Formula, Symmetry, Method, Result
BaNb2V2O11, No. 166, GW (G0W0 from r2SCAN), calculated least direct gap 3.91 eV; quasiparticle weight at valence top 0.73; quasiparticle weight at conduction bottom 0.77; calculated band gap with spin-orbit coupling 3.87 eV; calculated least direct gap with spin-orbit coupling 3.87 eV
Sc2Zr2N3, No. 12, r2SCAN, mean Bader basin volume (Sc) 9.9 Å³; mean Bader basin volume (Zr) 17.1 Å³; mean Bader basin volume (N) 13.6 Å³
Cs2Al2As2O7, No. 44, r2SCAN shifted to the HSE06 gap, refractive index at long wavelengths 1.69; electronic permittivity 2.85; refractive index at 589 nm 1.71; birefringence at long wavelengths 0.045; birefringence at 589 nm 0.050; Abbe number 39
CuGa5, No. 140, r2SCAN, volume 16.6 Å³/atom
Eu3Ni13B2, No. 191, r2SCAN, nearest neighbours (Ni–B) 2.02 Å; nearest neighbours (Ni–Ni) 2.42 Å; nearest neighbours (Eu–Ni) 2.88 Å
Zr2CBi, No. 160, r2SCAN, volume 18.8 Å³/atom
Bi4Te3, No. 166, r2SCAN+rVV10, volume 35.1 Å³/atom
Eu3Rh4Al12, No. 194, r2SCAN, colour CIELAB (L*) 74; colour CIELAB (a*) 0.00; colour CIELAB (b*) -4; colour CIELAB (C*) 4